First-principles data

Q: What does PBEsol ΔSCF on r2SCAN geometries give for Lu on Hf's site next to S on O's site in monoclinic HfO2 (P21/c) (charge +3, on the O site with 3 Hf at 2.04 to 2.14 Å, atom: Lu with 6 O at 2.08 to 2.33 Å and 1 S at 2.79 Å, part of the defect) (remark: such values missed their lab check, which had only other elements)?
A: The Lu 4d XPS chemical shift vs. Lu on the Hf site (q = -1) is 1.42 eV.